Calculated properties

B2GP-PLYP-D3(BJ)//ωB97X-D3(BJ) gives F⁺ fragment ion production via e⁻ + SiF3(NH3) → SiF2(NH3) + F⁺ + 2e⁻ in the gas phase (remark: not checked against measurements) a thermochemical onset at 0 K of 21.65 eV.
ωB97M-V//ωB97X-D3(BJ) gives Cl⁺ fragment ion production via e⁻ + PHCl → PH + Cl⁺ + 2e⁻ in the gas phase (remark: not checked against measurements) a thermochemical onset at 0 K of 16.40 eV.
ωB97M-V//ωB97X-D3(BJ) gives electron-impact dissociative attachment of ZrF3 gas forming ZrF2 and F⁻ (remark: not checked against measurements; a ground state's spin is unsure) a thermochemical onset at 0 K of 3.60 eV.
ωB97M-V//ωB97X-D3(BJ) predicts that ion-pair production in the gas phase (e + CH3CHF → C2H3F⁺ + H⁻ + e) (parent molecule: 1-fluoroethyl radical) (remark: not checked against measurements) has a thermochemical onset at 0 K of 10.86 eV.
ωB97M-V//ωB97X-D3(BJ) gives F-atom loss on electron ionization of gaseous RhF2(NH2) (products: RhF(NH2)⁺ + F + 2 e⁻) (remark: not checked against measurements; a ground state's spin is unsure) a thermochemical onset at 0 K of 12.57 eV.
ωB97M-V//ωB97X-D3(BJ) gives the electron-induced dipolar dissociation of gaseous AuBr3 into Br⁻ and rearranged AuBr2⁺ (remark: not checked against measurements; a ground state's spin is unsure) a thermochemical onset at 0 K of 7.51 eV.
CCSD(T)//ωB97X-D3(BJ) gives the gas-phase dissociative electron attachment e⁻ + SiMe3(SMe) → SiMe3⁻ + SMe (remark: not checked against measurements) a thermochemical onset at 0 K of 2.96 eV.
r2SCAN-D4//ωB97X-D3(BJ) gives the gas-phase dissociative electron attachment e⁻ + SiMe3(vinyl) → SiMe2(vinyl) + CH3⁻ (remark: not checked against measurements) a thermochemical onset at 0 K of 3.63 eV.
ωB97M-V//ωB97X-D3(BJ) gives the gas-phase dissociative ionization e⁻ + tBu-amd → (CH3)3CNCNC(CH3)3⁺ + CH3 + 2 e⁻ (parent molecule: the neutral radical of the N,N'-di-tert-butylacetamidinato ligand) (remark: not checked against measurements) a thermochemical onset at 0 K of 8.87 eV.
B2GP-PLYP-D3(BJ)//ωB97X-D3(BJ) predicts that the gas-phase ion-pair formation e⁻ + AlMe(NMe3) → Al(NMe3)⁺ + CH3⁻ + e⁻ (remark: not checked against measurements) has a thermochemical onset at 0 K of 7.46 eV.
r2SCAN-D4//ωB97X-D3(BJ) gives the gas-phase dissociative electron attachment e⁻ + GeCl3(acac) → GeCl3 + acac⁻ (acac: acetylacetonato) (remark: not checked against measurements) a thermochemical onset at 0 K of 0.14 eV.
CCSD(T)//ωB97X-D3(BJ) predicts that Cl-atom loss on electron ionization of gaseous SiCl2 (products: SiCl⁺ + Cl + 2 e⁻) (remark: not checked against measurements) has a thermochemical onset at 0 K of 11.71 eV.
ωB97M-V//ωB97X-D3(BJ) gives the gas-phase dissociative ionization e⁻ + CFClBrI → CFBrI + Cl⁺ + 2 e⁻ a thermochemical onset at 0 K of 16.18 eV.
r2SCAN-D4//ωB97X-D3(BJ) predicts that the gas-phase dissociative electron attachment e⁻ + GeHEt2 → GeHEt⁻ + C2H5 (remark: not checked against measurements) has a thermochemical onset at 0 K of 0.94 eV.
B2GP-PLYP-D3(BJ)//ωB97X-D3(BJ) gives the gas-phase dissociative ionization e⁻ + 2-C5F8 → CF3CF2CCCF2 + F⁺ + 2 e⁻ (parent molecule: octafluoro-2-pentyne) (remark: this method's mean absolute error is over its lab check's limit) a thermochemical onset at 0 K of 22.23 eV.
CCSD(T)//ωB97X-D3(BJ) predicts that the gas-phase dissociative electron attachment e⁻ + AlCl(NEtMe) → AlCl⁻ + NEtMe (remark: not checked against measurements) has a thermochemical onset at 0 K of 1.75 eV.